Simulation summary

amorphous phase of Si4O5N2, reaction Si-O + HCl → Si-Cl + H-O of one molecule with one Si-O bond, at one 1.64 Å bond picked for a low transition state and for a low product, with the attacked Si bonded to 3 O and 1 N, and the leaving O to 2 Si at an angle of 94° to the bond, in the product / r2SCAN+rVV10 (remark: a learned potential made the glass) / net atomic charge on the attacked Si (Bader): 3.14 e / net Bader charge on the departing O: -1.49 e / Bader charge on the Cl atom of the molecule: -0.75 e / net Bader charge on the transferring H: 0.67 e
low-k organosilicate glass (SiCOH) with a 1:3 CH3:Si ratio (Si30C10O55H30 supercell), reaction Si-O + H2S → Si-SH + H-O of one molecule with one Si-O bond, one 1.62 Å bond taken as typical, in a 136° Si–O–Si linkage with 4 O on the attacked Si and 2 Si on the leaving-group O, on reaching the transition state / r2SCAN+rVV10 (remark: the glass is a bond-switching model; the highest of 2 saddles) / net atomic charge on the attacked Si (Bader): 3.10 e / net Bader charge on the departing O: -1.47 e / Bader charge on the S atom of the molecule: -0.64 e / net Bader charge on the transferring H: 0.62 e
amorphous CaMgSi2O6, reaction Si-O + HF → Si-F + H-O of one molecule with one Si-O bond, at one 1.6 Å bond picked for a low transition state, with the attacked Si bonded to 4 O, and the leaving O to 1 Si and 2 Ca at angles of 94° and 134° to the bond, before the molecule comes / r2SCAN+rVV10 (remark: a learned potential made the glass) / net atomic charge on the attacked Si (Bader): 3.22 e / net Bader charge on the departing O: -1.59 e
amorphous phase of La2Si2O7, reaction Si-O + H2 → Si-H + H-O of one molecule with one Si-O bond, in the product, for one typical 1.61 Å Si–O bond, with the attacked Si bonded to 4 O and the leaving O to 1 Si and 2 La at 95° and 139° to the bond / r2SCAN+rVV10 (remark: a learned potential made the glass; other bonds change too; the attacked bond doesn't fully break) / net atomic charge on the attacked Si (Bader): 3.14 e / net Bader charge on the departing O: -1.46 e / net Bader charge on the reacting molecule's attacking H: -0.69 e / net Bader charge on the transferring H: 0.63 e
hydrogenated amorphous silicon (a-Si:H) containing 10% hydrogen (H12Si108 supercell), reaction Si-H + CH3OH → Si-OCH3 + H2 of one molecule with one Si-H bond, at one 1.5 Å bond picked for a low transition state, with the attacked Si bonded to H at 1.50, Si at 2.32, Si at 2.36 and Si at 2.37 Å, and the leaving H to 1 Si, with the molecule beside it, before it reacts / r2SCAN+rVV10 (remark: a learned potential made the glass; other bonds change too) / net atomic charge on the attacked Si (Bader): 0.66 e / net Bader charge on the departing H: -0.64 e / Bader charge on the O atom of the molecule: -1.32 e / net Bader charge on the transferring H: 0.63 e
amorphous phase of Si2N2O, reaction Si-O + H2S → Si-SH + H-O of one molecule with one Si-O bond, single representative site, Si-O length 1.64 Å, attacked Si coordination 1 O + 3 N, leaving O coordination 2 Si, Si-O-Si angle 114 deg, intact molecule beside the bond / r2SCAN+rVV10 (remark: a learned potential made the glass; other bonds change too) / net atomic charge on the attacked Si (Bader): 3.15 e / net Bader charge on the departing O: -1.64 e / Bader charge on the S atom of the molecule: -0.01 e / net Bader charge on the transferring H: 0.04 e
amorphous phase of ZrSiO4, reaction Si-O + H2 → Si-H + H-O of one molecule with one Si-O bond, single Si–O bond (1.59 Å) selected for a low-lying transition state, with the Si under attack coordinated by 4 O and the leaving O coordinated by 1 Si + 1 Zr, angle to the bond 126°, product state / r2SCAN+rVV10 (remark: a learned potential made the glass; other bonds change too; the attacked bond doesn't fully break) / net atomic charge on the attacked Si (Bader): 3.19 e / net Bader charge on the departing O: -1.46 e / net Bader charge on the reacting molecule's attacking H: -0.64 e / net Bader charge on the transferring H: 0.68 e
amorphous SiOₓ with x = 1.75 (modelled as Si40O70), reaction Si-Si + HBr → Si-Br + H-Si of one molecule with one Si-Si bond, at one 2.37 Å bond picked for a low transition state, with the attacked Si bonded to 3 O and 1 Si, and the leaving Si to 3 O and 1 Si at angles of 107°, 110° and 112° to the bond, before the molecule comes / r2SCAN+rVV10 (remark: the glass is a bond-switching model) / net atomic charge on the attacked Si (Bader): 2.45 e / net Bader charge on the departing Si: 2.54 e
silicon-rich a-SiN:H ([H] = 13 at.%, cell composition Si52N56H16), reaction Si-H + NH3 → Si-NH2 + H2 of one molecule with one Si-H bond, at one 1.49 Å bond picked as typical, with the attacked Si bonded to 1 H, 2 N and 1 Si, and the leaving H to 1 Si, with the molecule beside it, before it reacts / r2SCAN+rVV10 (remark: the glass is a bond-switching model) / net atomic charge on the attacked Si (Bader): 2.52 e / net Bader charge on the departing H: -0.67 e / Bader charge on the N atom of the molecule: -1.38 e / net Bader charge on the transferring H: 0.45 e
methylated silica glass (SiCOH) with equal numbers of methyl groups and Si atoms (simulation cell Si22C22O33H66), reaction Si-O + H2S → Si-SH + H-O of one molecule with one Si-O bond, transition state of attack on Si bonded to 3 O and 1 C at one representative 1.62 Å bond, displacing O bonded to 2 Si at 148° to that bond / r2SCAN+rVV10 (remark: the glass is a bond-switching model) / net atomic charge on the attacked Si (Bader): 3.00 e / net Bader charge on the departing O: -1.53 e / Bader charge on the S atom of the molecule: -0.60 e / net Bader charge on the transferring H: 0.68 e
amorphous SiOCN with 11% H (modelled as Si40O40N18C10H14), reaction Si-N + HBr → Si-Br + H-N of one molecule with one Si-N bond, at one 1.74 Å bond picked as typical, with the attacked Si bonded to 3 O and 1 N, and the leaving N to 1 H and 2 Si at angles of 107° and 139° to the bond, before the molecule comes / r2SCAN+rVV10 (remark: the glass is a bond-switching model) / net atomic charge on the attacked Si (Bader): 3.22 e / net Bader charge on the departing N: -1.96 e
a-SiC:H with 42 at.% H (modeled as Si40C44H60), reaction Si-Si + H2S → Si-SH + H-Si of one molecule with one Si-Si bond, at one 2.39 Å bond picked as typical, with the attacked Si bonded to 1 H, 2 C and 1 Si, and the leaving Si to 2 C and 2 Si at angles of 95°, 115° and 130° to the bond, in the product / r2SCAN+rVV10 (remark: the glass is a bond-switching model) / net atomic charge on the attacked Si (Bader): 2.67 e / net Bader charge on the departing Si: 2.10 e / Bader charge on the S atom of the molecule: -0.63 e / net Bader charge on the transferring H: -0.67 e
amorphous phase of MgSiO3, reaction Si-O + H2 → Si-H + H-O of one molecule with one Si-O bond, at one 1.56 Å bond picked for a low transition state, with the attacked Si bonded to 4 O, and the leaving O to 1 Si and 1 Mg at an angle of 144° to the bond, before the molecule comes / r2SCAN+rVV10 (remark: a learned potential made the glass) / net atomic charge on the attacked Si (Bader): 3.24 e / net Bader charge on the departing O: -1.60 e
H-free amorphous silicon oxycarbide with 9 at.% C (Si42C10O64 model), reaction Si-C + H2S → Si-SH + H-C of one molecule with one Si-C bond, at one 1.97 Å bond picked for a low product, with the attacked Si bonded to 3 O and 1 C, and the leaving C to 4 Si at angles of 100°, 110° and 111° to the bond, before the molecule comes / r2SCAN+rVV10 (remark: the glass is a bond-switching model) / net atomic charge on the attacked Si (Bader): 3.12 e / net Bader charge on the departing C: -2.72 e